Calculated properties

[r2SCAN on r2SCAN+rVV10 geometries] amorphous HfO₂ with a surface OH density of 6.7 nm⁻², surface O atom (bonded to 3 Hf; 3.9 Å below the adsorbate-free surface's top heavy atom) beside intact adsorbed NbCl5, adsorbate coverage of 0.84 per nm² (remark: one small patch, and a learned potential made the glass; a bond of the surface opens): ground-state q_Bader(O) = -1.27 e, O Bader charge (core-hole state, incl. hole charge) = -0.78 e
[r2SCAN on r2SCAN+rVV10 geometries] α-cristobalite SiO2(101) with 4.9 single silanols per nm², surface O atom (bonded to Si, and to V of the adsorbate; 0.3 Å below the adsorbate-free surface's top heavy atom) beside the adsorbed product of the step O-VCl3* + NH3 → O-VCl2(NH2)* + HCl (earlier: VCl4 binds at O-H and loses Cl as HCl), coverage 0.61 per nm² (remark: the product may have lower forms): ground-state q_Bader(O) = -1.33 e, O Bader charge (core-hole state, incl. hole charge) = -0.81 e
[r2SCAN on r2SCAN+rVV10 geometries] bare monoclinic ZrO2(001), O atom (in ClMoO2; bonded to Mo, and to Zr of the surface; O-Mo 1.78 Å, O-surface Zr 2.14 Å) of reacted MoO2Cl2 (split into ClMoO2 (on O and Zr) and Cl (on Zr)), coverage 0.93 per nm² (remark: the surface is metastable, as it has a lower form; other products may be lower): ground-state q_Bader(O) = -1.05 e, O Bader charge (core-hole state, incl. hole charge) = -0.69 e, adsorbate's uptake of Bader electrons in response to core ionisation (overstates the charge transfer) = 0.38